DFT results

Task: estimate the HSE06 result for Ruddlesden–Popper Nd2Ti2O5S2 (remark: 4f levels left out).
Answer: calculated lowest direct bandgap 2.03 eV

Q: What does r²SCAN+U give for BaCaNiF7 (P2_1/c)?
A: The calculated lowest direct bandgap is 1.70 eV.

Q: What does HSE06 give for RbAsSeO6 (P312)?
A: The calculated lowest direct bandgap is 5.01 eV and the calculated band-gap energy (incl. SOC) is 4.80 eV.

Q: What does HSE06 give for AcRhH6 (R-3m)?
A: The calculated lowest direct bandgap is 3.39 eV, the calculated band-gap energy (incl. SOC) is 3.11 eV and the calculated E_g^dir (with SOC) is 3.34 eV.

Q: What does HSE06 give for Rb(O2)3 (C2/c)?
A: The calculated lowest direct bandgap is 0.49 eV.

Task: estimate the HSE06 result for Tl3In2Br5 (C2/m).
Answer: calculated lowest direct bandgap 2.12 eV, calculated band-gap energy (incl. SOC) 1.97 eV and calculated E_g^dir (with SOC) 1.97 eV

Task: estimate the HSE06 result for HP-potassium triborate.
Answer: calculated lowest direct bandgap 7.66 eV and calculated band-gap energy (incl. SOC) 7.66 eV

Q: What does HSE06 give for AgZnGaF6 (P-31c)?
A: The calculated lowest direct bandgap is 4.12 eV and the calculated band-gap energy (incl. SOC) is 4.04 eV.

Task: estimate the r²SCAN+rVV10 result for ordered Ba0.8Sr0.2Br2 (I4/m).
Answer: calculated lowest direct bandgap 4.98 eV

Task: estimate the HSE06 result for SrCa2IrO6 (P2_1/c).
Answer: calculated lowest direct bandgap 2.21 eV

Q: What does r²SCAN give for K2NaO(NO2) (I4cm)?
A: The calculated lowest direct bandgap is 0.76 eV.

Q: What does HSE06 give for RbYbBr3 (Pnma)?
A: The calculated lowest direct bandgap is 3.06 eV, the calculated band-gap energy (incl. SOC) is 2.42 eV and the calculated E_g^dir (with SOC) is 2.42 eV.